Simulation summary

| compound | system | theory | remark | core-level Zr 3d5/2 binding energy (from the vacuum level of the adsorbate-free surface, calibrated to one measured line) [eV] |
|---|---|---|---|---|
| clean (1̄11) face of ZrO₂ in the monoclinic phase | surface Zr atom (bonded to 6 O, and to Cl of the adsorbate; 1.3 Å below the adsorbate-free surface's top heavy atom; one of 2 alike) beside intact adsorbed MoOCl4, θ = 0.75 nm⁻² | r²SCAN ΔSCF on r²SCAN+rVV10 geometries | its lab check passed, but had no case like this; partly dissociated, with a bond stretched by over 18%; its calibration, in a metal, may not carry over; less sure for a transition metal in a compound | 186.74 |